Simulation summary

| compound | space group | method | mean Bader charge (Bi) [e] | mean Bader charge (Mg) [e] | mean Bader charge (Ru) [e] | mean Bader charge (O) [e] |
|---|---|---|---|---|---|---|
| BiMgO6Ru | P-31c, No. 163 | r2SCAN | 2.52 | 1.78 | 2.15 | -1.08 |